Computed values

With HSE06 + one-dimensional multiphonon theory, we obtain for a Mo atom occupying a Ge lattice site in rutile GeO₂ (total spin moment of 0 μB in the +2 charge state and 1 μB in the +1 charge state) (remark: other routes probably dominate; such values missed their lab check badly, and real capture can be far faster) a direct multiphonon capture cross-section at 150 K (hole capture at charge +1) of 1.2e-22 cm², a direct multiphonon capture cross-section at 450 K (hole capture at charge +1) of 1.4e-21 cm², a direct multiphonon capture coefficient at 300 K (hole capture at charge +1) of 7.3e-15 cm³/s and an activation energy of the capture cross-section near 300 K (hole capture at charge +1) of 0.05 eV.
Calculations on a pair made of a vanadium atom occupying a Si lattice site and a Sc atom occupying a Si lattice site in 4H-SiC (No. 186) (Si(k) and Si(k) sites, total magnetization 0 μ_B (q = 0) and 1 μ_B (q = -1), metastable structure at q = 0) with HSE06 + one-dimensional multiphonon theory (remark: other routes probably dominate; such values missed their lab check badly, and real capture can be far faster) yield a direct multiphonon capture cross-section at 150 K (hole capture at charge -1) of 1.4e-20 cm², a direct multiphonon capture cross-section at 450 K (hole capture at charge -1) of 1.4e-20 cm², a direct multiphonon capture coefficient at 300 K (hole capture at charge -1) of 9.3e-14 cm³/s and an activation energy of the capture cross-section near 300 K (hole capture at charge -1) of 0.00 eV.
Calculations on a pair made of an O interstitial and a P atom occupying a Si lattice site in beta-Si₃N₄ (total spin moment of 1 μB in the 0 charge state and 0 μB in the -1 charge state) with HSE06 + one-dimensional multiphonon theory (remark: it has rearranged away from the named sites; other routes probably dominate; near or past the s-wave limit, so it only shows fast capture; such values missed their lab check badly, and real capture can be far faster) yield a direct multiphonon capture cross-section at 150 K (hole capture at charge -1) of 1.6e-14 cm².